DFT results

compound	symmetry	theory	result
Mg3Hf3NiPd5	Cmm2	SevenNet-l3i5 (machine-learned potential)	Voigt–Reuss–Hill shear modulus 21.03 GPa; Hill-averaged Young's modulus 58.14 GPa; maximum phonon frequency at Γ (simulation cell) 214.2 cm⁻¹; alloy formation enthalpy from the P4/mmm parent compounds MgHfPd2 and MgHfNi2 -11.49 meV/atom; ν_H 0.382; longitudinal wave velocity of the polycrystalline aggregate 3.438 km/s
Sc2CoAl8	P4/mmm	SCAN	cell volume per atom 16.3 Å³ per atom